{"formula": "C6H6N2O8U", "sg": "Pc", "xc": "r²SCAN+rVV10", "bulk modulus [GPa]": 25}
{"formula": "Li2ZrGeS4", "sg": "No. 10", "xc": "r2SCAN", "mean Bader charge (Li) [e]": 0.91, "mean Bader charge (Zr) [e]": 2.16, "mean Bader charge (Ge) [e]": 0.97, "mean Bader charge (S) [e]": -1.24}